First-principles data

crystal, symmetry, system, theory, result
ScCo2In, No. 225, -, WC, density of states within about 0.2 eV of the Fermi level 0.438 states/eV per atom; mean Fermi velocity 2.762 10⁵ m/s
Si3Se4, Pbam, +1.6% uniaxial strain along [010], r2SCAN, longest distance from Si to its first shell of neighbours 3.066 Å; mean transverse strain 0.314 %
PtCd2In, P4/mmm, -, HISS, density of states within about 0.2 eV of the Fermi level 0.220 states/eV per atom; mean Fermi velocity 13.85 10⁵ m/s
Cs2KRbAgAuP2, No. 1, -, r2SCAN, mean distance from Ag to its 2 nearest neighbours 2.446 Å
TiSiC2, No. 115, +0.8% uniaxial strain along [100], PBEsol, lowest optical phonon at the zone centre (negative if imaginary) 255.8 cm⁻¹; mean lattice thermal conductivity at 300 K 82.40 W/(m K); lattice thermal conductivity across the c axis at 300 K 98.65 W/(m K); lattice thermal conductivity along the c axis at 300 K 49.89 W/(m K); mean lattice thermal conductivity at 300 K with a single isotope of each element 89.63 W/(m K)
FrNaTe, P4/nmm, -, CAM-B3LYP, calculated band gap 4.90 eV
Cr3N, No. 182, -1.5% biaxial strain in the (0001) plane, LDA, "density of states within about 0.2 eV of the Fermi level 0.917 states/eV per atom; energy relative to the unstrained cell 7.148 meV/atom; mean in-plane stress, positive in tension -7.976 GPa"
HOF, No. 19, -, r2SCAN+D3(BJ), lowest optical phonon at the zone centre (negative if imaginary) 81.13 cm⁻¹
CH4, C2/c, at 2 GPa, PBEsol+D3, calculated band gap 7.93 eV
Y2O2Te, No. 139, +1.6% biaxial strain in the (110) plane, B3PW91, calculated smallest direct gap 3.442 eV
La3YAl8, No. 156, -, PBEsol, density of states within about 0.4 eV of the Fermi level 0.601 states/eV per atom; shear modulus (Hill average) 49.52 GPa; Young's modulus (Hill average) 121.0 GPa; elastic constant C11 145.3 GPa; elastic constant C12 37.27 GPa; elastic constant C13 43.88 GPa
LiRhF4, No. 65, +2.4% uniaxial strain along [010], HSE06, volume 11.7 Å³ per atom